{"formula": "wolframite-type scandium niobate", "sg": "P2/c", "xc": "r2SCAN meta-GGA", "shortest distance from Sc to its first shell of neighbours [Å]": 2.062, "longest distance from Sc to its first shell of neighbours [Å]": 2.195}